Computed values

Within vdW-DF-cx, La2TaSbO8 (Cm) (+2% biaxial strain in the (010) plane) (remark: doubtful: it includes the strain energy of another functional's geometry) is found to have an energy relative to the unstrained structure of 7.141 meV per atom.
Within GGA-PBEsol, BaSrTi2O6 (Imm2) (+1.5% biaxial strain in the (001) plane) is found to have an energy relative to the unstrained structure of 5.938 meV per atom and a mean biaxial stress (tension positive) of 5.079 GPa.